Computed values

amorphous InGaZnO4 of low density (5.24 g/cm³), O atom (bonded to 1 In, 2 Ga and 1 Zn; to 2 Ga and 1 Zn without the defect; 2.99 Å from the defect) at an O vacancy (charge 0; the missing O was bonded to 2 In and 1 Zn; nearest metals In at 1.6 Å, In at 1.7 Å, Zn at 2.2 Å, Ga at 3.2 Å and Zn at 3.3 Å) by LAK on r2SCAN geometries (remark: such values missed their lab check; a learned potential made the glass) → ¹⁷O quadrupolar coupling constant C_Q 3.12 MHz
MoOCl₄ adsorbed on Mo(110) with an O precoverage of 5.3 nm⁻², 1.12 nm² cell by rev-vdW-DF2 (remark: this method missed its lab check on clean surfaces; the layer rearranges into a higher form than its reference, and a lower one may exist; an adsorbed state may be short-lived; it may split as it lands) → adsorption energy ΔE_ads (exothermic negative) -4.96 eV, change in adsorbate binding energy from the clean surface (positive = weakened, negative = strengthened) 1.11 eV